Q: What does HISS give for the tetragonal In₂GaAlTe₄(100) surface in I-42m (8.3 Å film) (remark: doubtful: it includes the strain energy of another functional's geometry)?
A: The surface energy σ is 0.1 J m-2.

Task: estimate the DFT-PBEsol result for the tetragonal Ca₄Au₅In(110) surface in P4/mmm (5.0 Å film).
Answer: surface energy σ 0.6 J m-2

Q: What does MACE-MPA-0 (machine-learned potential) give for the rhombohedral CsO₃Br(11-20) surface in R3m (6.4 Å film)?
A: The surface energy σ is 0.2 J m-2.

Task: estimate the DFT-HSE06 result for the (100) surface of IrCo7Ni2 in C2/m (12.5 Å film) (remark: doubtful: it includes the strain energy of another functional's geometry).
Answer: surface energy σ 2.1 J m-2

Task: estimate the DFT-r2SCAN result for the orthorhombic Mg₅La₆Ag(100) surface in Cmmm (8.2 Å film).
Answer: surface energy σ 0.8 J m-2

Task: estimate the DFT-HSE06 result for the rhombohedral KMg₂Cd₂As₃(11-20) surface in R-3m (6.6 Å film).
Answer: surface energy σ 0.5 J m-2

Task: estimate the DFT-HSE06 result for the tetragonal Ta₄NbMo₅(110) surface in P4/mmm (9.0 Å film) (remark: doubtful: it includes the strain energy of another functional's geometry).
Answer: surface energy σ 2.9 J m-2

Q: What does DFT-r2SCAN give for the orthorhombic In₃Al₂P₄As(010) surface in Imm2 (8.1 Å film) (remark: doubtful: it includes the strain energy of another functional's geometry)?
A: The surface energy σ is 0.8 J m-2.

Task: estimate the PET-OMat-S (machine-learned potential) result for the cubic YbHg(110) surface in Pm-3m (10.4 Å film).
Answer: surface energy σ 0.8 J m-2

Task: estimate the vdW-DF3-opt2 result for the (11-20) surface of CsNaHgF6 in P312 (8.9 Å film) (remark: doubtful: it includes the strain energy of another functional's geometry).
Answer: surface energy σ 0.3 J m-2

Q: What does MACE-MPA-0 (machine-learned potential) give for the orthorhombic AgInHfS₃(110) surface in Cmcm (3.5 Å film)?
A: The surface energy σ is 0.6 J m-2.

Task: estimate the MACE-MPA-0 (machine-learned potential) result for the orthorhombic CsUAgSe₃(110) surface in Cmcm (8.1 Å film).
Answer: surface energy σ 0.4 J m-2

Q: What does PET-MAD-S 1.6 (machine-learned potential) give for the tetragonal YRe₄Si₂(001) surface in P4₂/mnm (4.1 Å film)?
A: The surface energy σ is 3.0 J m-2.

Task: estimate the DFT-r2SCAN result for the tetragonal U₂Rh₂In(100) surface in P4/mbm (11.3 Å film) (remark: doubtful: it includes the strain energy of another functional's geometry).
Answer: surface energy σ 1.5 J m-2

Q: What does HISS give for the tetragonal Hf₅Co₄Zn(110) surface in P4/mmm (8.9 Å film) (remark: doubtful: it includes the strain energy of another functional's geometry)?
A: The surface energy σ is 2.3 J m-2.

Task: estimate the SevenNet-l3i5 (machine-learned potential) result for the rhombohedral Mg₂Zn₃S₂Te₃(11-20) surface in R3m (4.2 Å film).
Answer: surface energy σ 0.2 J m-2

Q: What does MS2 give for the (110) surface of Pb3Sn3SeTe5 in P2/m (3.9 Å film) (remark: doubtful: it includes the strain energy of another functional's geometry)?
A: The surface energy σ is 0.5 J m-2.

Task: estimate the EAM (force field) result for the orthorhombic ZrAg₄(001) surface in Immm (7.3 Å film).
Answer: surface energy σ 0.9 J m-2

Task: estimate the r²SCAN+D3(BJ) result for the orthorhombic LuBiO₃(100) surface in Pnma (12.2 Å film).
Answer: surface energy σ 1.2 J m-2

Q: What does PET-OMat-S (machine-learned potential) give for the cubic YRhSb(110) surface in F-43m (11.4 Å film)?
A: The surface energy σ is 1.0 J m-2.

Q: What does DFT (LDA) give for the tetragonal Ti₄AuIn₃(110) surface in P4/mmm (4.2 Å film) (remark: doubtful: it includes the strain energy of another functional's geometry)?
A: The surface energy σ is 1.7 J m-2.

Task: estimate the PET-OMat-S (machine-learned potential) result for the (11-20) surface of LaYAsSb in R3m (8.6 Å film).
Answer: surface energy σ 1.0 J m-2

Q: What does r²SCAN+D3(BJ) give for the tetragonal Zr₄AuAg(110) surface in P4/mmm (4.6 Å film)?
A: The surface energy σ is 2.0 J m-2.

Task: estimate the DFT-PBEsol result for the hexagonal CaAu₃Zn₃(0001) surface in P6₃/m (6.3 Å film).
Answer: surface energy σ 1.0 J m-2

Q: What does DFT-HSE06 give for the orthorhombic KAgF₃(100) surface in Pnma (12.3 Å film) (remark: doubtful: it includes the strain energy of another functional's geometry)?
A: The surface energy σ is 0.1 J m-2.

Task: estimate the SevenNet-0 (machine-learned potential) result for the (110) surface of MgS2 in Pa-3 (8.6 Å film).
Answer: surface energy σ 0.6 J m-2

Q: What does r²SCAN+SOC give for the tetragonal AgIn₈(101) surface in I4/mmm (8.2 Å film) (remark: doubtful: the cells may differ in a second way, such as a distortion that only some of them made, so their differences needn't come from the stated change)?
A: The surface energy σ is 0.4 J m-2.

Q: What does HISS give for the orthorhombic Y₃GaSi₃(100) surface in Imm2 (9.7 Å film) (remark: doubtful: it includes the strain energy of another functional's geometry)?
A: The surface energy σ is 1.3 J m-2.

Q: What does DFT-r2SCAN give for the (110) surface of Ba3Ca in P4/mmm (10.1 Å film)?
A: The surface energy σ is 0.4 J m-2.

Q: What does BEEF-vdW give for the rhombohedral Ir₃Co(11-20) surface in R-3m (6.7 Å film) (remark: doubtful: it includes the strain energy of another functional's geometry)?
A: The surface energy σ is 2.8 J m-2.

Q: What does PBEsol+U give for the tetragonal TaMoO₄(100) surface in I4₁md (3.4 Å film) (remark: doubtful: it includes the strain energy of another functional's geometry)?
A: The surface energy σ is 1.4 J m-2.

Task: estimate the PET-OMAD-S (machine-learned potential) result for the trigonal SrMg₂As₂(10-11) surface in P-3m1 (10.1 Å film).
Answer: surface energy σ 0.5 J m-2